Computed values

| Formula | Symmetry | experimental value | Method | E_form [eV atom⁻¹] |
|---|---|---|---|---|
| bixbyite indium sesquioxide | Ia-3 | formation enthalpy = -930.9 kJ/mol (298 K) | hybrid DFT (HSE06) | -1.65 |
| AgBiP2S6 | P-1 | - | HSE06+D3 | -0.34 |